At the HSE06 level, Se substituting for S (next to 2 Ag and 2 As) in Ag2AsS3 (space group Cm) (1 in 15) shows a density of states N(E) averaged over approximately EF ± 0.4 eV of 0.106 states/eV per atom.

According to r²SCAN, iron distannide (space group Fmmm, no. 69) has a density of states N(E) averaged over approximately EF ± 0.4 eV of 0.366 states/eV per atom and a highest spin moment of any atom of 2.275 μ_B. When FeSn2 (tetragonal, I4/mcm) is measured, the ordered moment is 1.6 μB (for Fe, neutron diffraction).

According to PBEsol, a neutral Co vacancy (site 3 of 3) in Ti3Nb3Co7 (space group R3m) (52-atom cell) has a density of states N(E) averaged over approximately EF ± 0.4 eV of 1.232 states/eV per atom, a spin polarization around the Fermi energy of -5.76 % and a highest spin moment of any atom of 0.790 μ_B.

At the LDA level, a neutral O interstitial in CaPt3B (space group P-6m2) (30-atom cell) shows a density of states N(E) averaged over approximately EF ± 0.4 eV of 0.285 states/eV per atom.

At the PBEsol level, Al substituting for In (site 2 of 4) in Ba2In5Ga3 (space group C222) (1 in 15) shows a density of states N(E) averaged over approximately EF ± 0.4 eV of 0.299 states/eV per atom.

According to WC, substitutional silver in fcc iron (1 in 27) has a density of states N(E) averaged over approximately EF ± 0.4 eV of 1.263 states/eV per atom, a spin polarization around the Fermi energy of -51.40 %, a total magnetic moment per cell of 67.89 μ_B and a highest spin moment of any atom of 2.659 μ_B.

At the PBEsol level, a neutral cobalt-site vacancy (site 1 of 2) in SrCo4O8 (space group R-3m, no. 166) (26-atom cell) shows a density of states N(E) averaged over approximately EF ± 0.4 eV of 0.706 states/eV per atom, a spin polarization around the Fermi energy of -55.22 %, a total magnetic moment per cell of 6.999 μ_B and a highest spin moment of any atom of 0.922 μ_B.

According to r²SCAN, Zn substituting for Ag in a sheet of Ag2TcBr6 (1 in 8) has a density of states N(E) averaged over approximately EF ± 0.4 eV of 0.812 states/eV per atom.

According to MS1, a neutral platinum-site vacancy in SrLaPt2P2 (space group P-3m1, no. 164) (24-atom cell) has a density of states N(E) averaged over approximately EF ± 0.4 eV of 0.281 states/eV per atom.

According to HSE06, niobium on the titanium site in Zr3Ti2Sb3 (space group P6_3/mcm, no. 193) (1 in 8) has a density of states N(E) averaged over approximately EF ± 0.4 eV of 0.663 states/eV per atom.

At the PBEsol level, a neutral ytterbium-site vacancy in YbHg (space group Pm-3m, no. 221) (32-atom cell) (remark: doubtful: the average over energy may be far from the value at the Fermi level itself, and can even change the other way) shows a density of states N(E) averaged over approximately EF ± 0.4 eV of 5.342 states/eV per atom.

At the LDA level, Sr substituting for Ca in CaCu4In (space group F-43m) (1 in 4) shows a density of states N(E) averaged over approximately EF ± 0.4 eV of 0.424 states/eV per atom.

According to HSE06, a neutral niobium-site vacancy in Cs2NbBr2I4 (space group I4/mmm, no. 139) (36-atom cell) has a density of states N(E) averaged over approximately EF ± 0.4 eV of 0.399 states/eV per atom.

At the vdW-DF-C09 level, neutral antisite rhodium on the yttrium sublattice in Y2Rh3Si (space group P6_3/mmc, no. 194) (36-atom cell) shows a density of states N(E) averaged over approximately EF ± 0.4 eV of 0.583 states/eV per atom.

At the TM level, MgTiIrRh (space group F-43m, no. 216) shows a density of states N(E) averaged over approximately EF ± 0.4 eV of 0.237 states/eV per atom.

According to PBEsol, Ge substituting for Al in HfNb2Al2 (space group P4/mbm) (1 in 12) has a density of states N(E) averaged over approximately EF ± 0.4 eV of 0.614 states/eV per atom.

At the r²SCAN level, zirconium on the tantalum site in Hf2Ta2V3C7 (space group R-3m, no. 166) (25% Zr) shows a density of states N(E) averaged over approximately EF ± 0.4 eV of 0.386 states/eV per atom.

According to r²SCAN, sodium on the calcium site (6-fold site) in Ca3Cu2 (space group P4/mbm, no. 127) (1 in 18) has a density of states N(E) averaged over approximately EF ± 0.4 eV of 0.626 states/eV per atom.

At the r2SCAN+D3(BJ) level, Cu7Zn (space group Fm-3m) shows a density of states N(E) averaged over approximately EF ± 0.4 eV of 0.273 states/eV per atom.

At the SG4 level, titanium on the niobium site (site 3 of 3) in TaNb5Mo6 (space group C2/m, no. 12) (1 in 10) shows a density of states N(E) averaged over approximately EF ± 0.4 eV of 0.815 states/eV per atom.

At the r2SCAN+D3(BJ)+SOC level, ScIBr (space group P21/m) shows a density of states N(E) averaged over approximately EF ± 0.4 eV of 0.720 states/eV per atom.

According to PBEsol, a neutral tin-site vacancy in YNbSn (space group P4/nmm, no. 129) (24-atom cell) has a density of states N(E) averaged over approximately EF ± 0.4 eV of 0.947 states/eV per atom.

At the HSE06 level, lead on the silver site in Sc2IrAg (space group P4/mmm, no. 123) (1 in 8) shows a density of states N(E) averaged over approximately EF ± 0.4 eV of 0.433 states/eV per atom.

At the r²SCAN level, CdRh4Zn2Ge (space group P4/mmm, no. 123) shows a density of states N(E) averaged over approximately EF ± 0.4 eV of 0.336 states/eV per atom.

At the vdW-DF3-opt2 level, Nb3TiC2Ge2 (space group P3m1) shows a density of states N(E) averaged over approximately EF ± 0.4 eV of 0.475 states/eV per atom.

At the r²SCAN level, neutral antisite selenium on the tellurium sublattice in ordered ScTe0.25Se0.75 (space group Pmmm, no. 47) (32-atom cell) shows a density of states N(E) averaged over approximately EF ± 0.4 eV of 0.645 states/eV per atom.

According to PBEsol, gallium on the germanium site in ScRu2Ge2 (space group I4/mmm, no. 139) (10% Ga) has a density of states N(E) averaged over approximately EF ± 0.4 eV of 0.624 states/eV per atom.

According to r2SCAN+SOC, SrRuIr2Ga4 (space group R-3m) has a density of states N(E) averaged over approximately EF ± 0.4 eV of 0.365 states/eV per atom.

At the HSE06 level, Cu2AgSn3Sb3 (space group R3, no. 146) shows a density of states N(E) averaged over approximately EF ± 0.4 eV of 0.374 states/eV per atom.

At the HISS level, a neutral Pt vacancy in Ti3PtSi4 (space group Pm) (32-atom cell) shows a density of states N(E) averaged over approximately EF ± 0.4 eV of 0.377 states/eV per atom.

At the BEEF-vdW level, neutral interstitial carbon in WMo8 (space group I4/mmm, no. 139) (27-atom cell) shows a density of states N(E) averaged over approximately EF ± 0.4 eV of 0.690 states/eV per atom.

At the HISS level, a neutral gold-site vacancy (next to 6 Ba and 1 Pd) in Ba6PdAu2Ag (space group R3, no. 146) (30-atom cell) shows a density of states N(E) averaged over approximately EF ± 0.4 eV of 0.613 states/eV per atom.